Simulation summary

Calculations on ZrNbGaC [#156] (P3m1-type order, 33% pairs of dissimilar atoms) with PBEsol yield a formation energy per atom of -0.72 eV atom⁻¹.